When BiTa3P6O24 (#146) is calculated with r2SCAN meta-GGA, the electron occupation of the 6s subshell per bismuth atom is 1.9, the band center ε_6s − E_VBM of occupied Bi states is -6.93 eV, the electron occupation of the 6p subshell per bismuth atom is 1.1, the band center ε_6p − E_VBM of occupied Bi states is -5.02 eV, the electron occupation of the 5d subshell per tantalum atom is 2.3 and the band center ε_5d − E_VBM of occupied Ta states is -5.26 eV.
We ran r2SCAN+rVV10 on InAgRb2Br6 (#14) and found that its electron occupation of the 5p subshell per indium atom is 1.5, its electron occupation of the 4p subshell per bromine atom is 5.5 and its band center ε_4p − E_VBM of occupied Br states is -1.86 eV.
When Zn2AgSr (#160) is calculated with r2SCAN meta-GGA, the electron occupation of the 4d subshell per silver atom is 9.9, the barycentre of the filled part of the Ag 4d band referenced to the Fermi energy is -5.23 eV, the electron occupation of the 3d subshell per zinc atom is 10 and the barycentre of the filled part of the Zn 3d band referenced to the Fermi energy is -7.50 eV.
When InRhNi2B (#123) is calculated with r2SCAN meta-GGA, the electron occupation of the 5p subshell per indium atom is 2.2, the barycentre of the filled part of the In 5p band referenced to the Fermi energy is -3.92 eV, the electron occupation of the 2p subshell per boron atom is 2.6 and the barycentre of the filled part of the B 2p band referenced to the Fermi energy is -4.98 eV.